First-principles data

With HSE06, we obtain for YRhBi2 (No. 12) (remark: doubtful: it includes the strain energy of another functional's geometry) a formation enthalpy of -0.69 eV/atom.